Calculated properties

Calculations on the recoil ejection of F from the surface of Si(100)-(2×1):F with one F per dimer Si atom (kick 25° from the outward normal at a random open azimuth to the F atom, which has 1 F-Si bond to the surface and is outermost, 1.18 nm² cell at 0 K, one trajectory after a recoil of 7.344 eV) with r2SCAN molecular dynamics yield a peak restoring force on F of 4.16 eV/Å, a F height change z − z0 at the peak restoring force of 0.40 angstrom, an off-normal flight angle at the point of F escape of 48 deg, a tangential kinetic energy of the fluorine atom as it breaks free of the surface of 0.62 eV, a total kinetic energy of the slab atoms at the moment the F comes clear of 0.31 eV and a max atomic displacement (slab atoms, at the time of F escape) of 0.56 angstrom.